α-cristobalite SiO2(101) with 4.9 single silanols per nm², band of the Si-O stretch of OH bonded to Hf and Si (one mode per cell) at the reacting site after the step O-H* + Hf(OEt)4 → O-Hf(OEt)3* + EtOH, 1.6 nm² cell by rev-vdW-DF2 (remark: not checked against measurements; the product may have lower forms) => infrared intensity (per cell, field normal to the surface) 63 km/mol
amorphous InGaZnO4 surface model (OH coverage = 6.9 nm⁻²), band of the symmetric Si-Cl stretch of Cl bonded to Si (mixed with the skeletal bend at Si bonded to two Cl, O and Si; Si-Si stretch of Si bonded to three Cl and Si; the 3rd highest in wavenumber of 3 such; one mode per cell) at the reacting site after the step O-H* + Si2Cl6 → O-Si(SiCl3)Cl2* + HCl (SiCl3 = trichlorosilyl), 1.2 nm² cell by rev-vdW-DF2 (remark: not checked against measurements; one small patch, and a learned potential made the glass; the product may have lower forms) => infrared intensity (per cell, field normal to the surface) 6.1 km/mol